compound  symmetry  case  theory  result
Ce2TeSeCl2  P4mm  -  GAM  density of states within about 0.4 eV of the Fermi level 2.295 states/eV per atom; spin polarisation near the Fermi level 98.40 %; largest spin moment on one atom 1.108 μB
FeZrAs$_{2}$  P4/nmm, tetragonal  neutral arsenic interstitial, 32-site supercell  DFT-LDA  density of states within about 0.4 eV of the Fermi level 0.607 states/eV per atom